1. InGa$_5$N$_6$ (#157): PBEsol lattice constant a 5.613 angstrom, lattice parameter c 5.264 angstrom, crystal density 6.328 g/cc, mean nearest-neighbor separation 1.958 angstrom, shortest nearest-neighbor distance 1.926 angstrom
2. Mn$_2$IrPd (#12), neutral vacant Pd site, 32-atom supercell, referenced to the pure elements: PBEsol E$_{form}$ 2.24 eV
3. LaAuAl3 (I4mm), (100) surface, 6.5 Å film: PBEsol surface energy per unit area 1.39 J m-2
4. Sn$_2$SiGeO$_8$ (#6): PBE volume 10.7 Å^3/atom
5. Ba$_3$LaAs$_2$ (#12): PBE near-Fermi-level density of states (DOS, window half-width ≈ 0.4 eV) 0.770 states/eV per atom
6. ZnNi3O4 (R-3m), neutral Ni vacancy, 32-atom cell: WC total magnetization of the cell 0.000 μB, maximum local spin moment 1.359 μB
7. Al4AsP3 (P-43m): B3LYP calculated band gap 2.68 eV
8. YInO3 (R32), N substituting for O (site 1 of 2), 1 in 18: PBE lattice constant a 5.674 angstrom, lattice parameter c 15.27 angstrom, average distance from the dopant site to its 4 nearest neighbors 2.298 angstrom, change in cell volume per atom 0.863 %
9. ordered Sn$_{0.5}$Ge$_{0.5}$O$_2$ (#31), Al atom occupying a Ge lattice site, on 1 of 4 sublattice sites: PBE (remark: doubtful) substitutional energy -1.80 eV
10. HfTaSi$_2$ (#123): r2SCAN lattice constant a 3.700 angstrom, lattice parameter c 5.218 angstrom
11. Na2BaMgP2O8 (P-3): HSE06 calculated band gap 6.82 eV
12. chromium monosilicide (0 0 1) surface (#198), d$_{slab}$ = 9.1 Å: PBE (remark: doubtful) E$_{vac}$ − E$_F$ 4.24 eV; vs experiment: CrSi (P213): work function = 3.47 eV (298 K)
13. Ga$_2$AlSbAs$_2$ (#156): r2SCAN calculated minimum vertical band gap 0.269 eV
14. InGaAs2 (Amm2), Zn substituting for Ga (site 1 of 2), 1 in 8: PBE calculated ε(lowest unoccupied) − ε(highest occupied) 0.000 eV
15. CdI2-type anhydrous magnesium chloride, 2D slab, 2 layers thick: PBE0@PBE ionization potential 9.57 eV
16. LiAuO (#67), neutral vacant Li site, 24-atom supercell: PBEsol average nearest-neighbor outward relaxation at the defect site 0.040 angstrom, greatest distance moved by any host atom 0.398 angstrom
17. In3PAsSb (Imm2), (010) surface, 8.9 Å film: TPSS (remark: doubtful: it includes the strain energy of another functional's geometry) surface energy per unit area 0.40 J m-2
18. CdInAlO$_4$ (11-20) surface (#160), d$_{slab}$ = 5.0 Å: PBE calculated band gap 1.01 eV
19. ordered W$_{0.5}$Mo$_{0.5}$O$_3$ (#99): PBEsol lattice constant a 5.298 angstrom, lattice parameter c 3.972 angstrom
20. Hg2Mg3Zn3S4Se4 (P1): PBE CBM effective mass 0.13 m₀
21. 1T-platinum(IV) selenide: PBE+D3(BJ) near-Fermi-level density of states (DOS, window half-width ≈ 0.2 eV) 0.233 states/eV per atom
22. Ge$_2$ScSbTe$_5$ (#8): PBEsol shortest nearest-neighbor distance 2.729 angstrom
23. orthorhombic palladium disulfide (0 1 0) surface, d$_{slab}$ = 5.6 Å: PBE electron affinity χ 4.81 eV
24. ScYAlN3 (Cc): PBE ΔH$_f$ -1.49 eV atom⁻¹
25. ordered AlTe$_{0.5}$Se$_{0.5}$ (#156): r²SCAN+D3(BJ) lattice constant a 3.915 angstrom, lattice parameter c 16.84 angstrom
26. rhombohedral antimony(III) iodide, Pb atom occupying a Sb lattice site, on 1 of 8 sublattice sites: rev-vdW-DF2 substitutional energy 0.03 eV
27. Ru$_3$NiPt$_2$Al$_6$ (0 1 0) surface (#65), d$_{slab}$ = 6.4 Å: PBEsol (remark: doubtful) near-Fermi-level density of states (DOS, window half-width ≈ 0.2 eV) 0.461 states/eV per atom
28. Ti2SnO6 (C222): PBE (remark: doubtful: it includes the strain energy of another functional's geometry) ΔH$_f$ -2.42 eV atom⁻¹
29. α-molybdic anhydride, 2D slab, 1 monolayer: vdW-DF-cx ionization potential 8.29 eV; vs experiment: MoO3 (Pnma): ionisation energy = 9.5 eV
30. AuCuSn$_2$ (#156), Li atom occupying an Au lattice site (site 2 of 3), 16.7% Li substitution: PBE near-Fermi-level density of states (DOS, window half-width ≈ 0.4 eV) 0.350 states/eV per atom
31. InAlAsSb (Pmm2): PBE+D3(BJ) compression modulus 54 GPa
32. Sn (P63/mmc), P substituting for Sn (site 1 of 2), 3.12% P: r2SCAN lattice constant a 4.630 angstrom, lattice parameter c 15.06 angstrom, average distance from the dopant site to its 4 nearest neighbors 2.691 angstrom, change in cell volume per atom -1.201 %